formula, case, method, remark, "reactive chemisorption energy, gas-phase reference (negative = exothermic) [eV]"
SiH3 adsorbed on the α-cristobalite SiO2 (101) surface with 2.4 OSiMe3 nm⁻² and 2.4 OH nm⁻², "coverage 0.61 per nm², reacted: split into SiCH5 (with CH3 from the surface, unbound) and H (on Si), 1 Si-H bond opened", HSE06-D3//r²SCAN+rVV10, not checked against measurements; one of several forms of this termination; other products may be lower, -0.32
"SF4 on a clean silicon (100) surface, p(2×2) reconstruction with asymmetric (buckled) dimers", "coverage 0.85 per nm², reacted: split into SF (on Si) and 3 × F (on Si), 3 S-F bonds opened", HSE06-D3//r²SCAN+rVV10, the same calculation in r2SCAN+rVV10 missed its lab check; other products may be lower, -8.58